First-principles data

## SrHfSb (space group I4/mmm, #139)
SG4 results
B$_0$: 47 GPa

## InAl$_4$P$_5$ (space group I-4, #82)
GGA-PBEsol results
B$_0$: 83 GPa

## CdSn$_4$Se$_5$ (space group I4/m, #87)
GGA-PBEsol results
B$_0$: 56 GPa

## MoHfTaC3 (space group Imm2)
GGA-PBEsol results
B$_0$: 315 GPa

## Cd3Zn4Se7 (space group R3)
PET-OMat-S (machine-learned potential) results
B$_0$: 50 GPa

## Zr$_2$PbAsTe$_2$ (space group P-4m2, #115)
rVV10 results
B$_0$: 79 GPa

## BaSrZnGe (space group Amm2, #38)
GGA-PBEsol results
B$_0$: 29 GPa

## LiYAuAl (space group F-43m, #216)
vdW-DF results
B$_0$: 79 GPa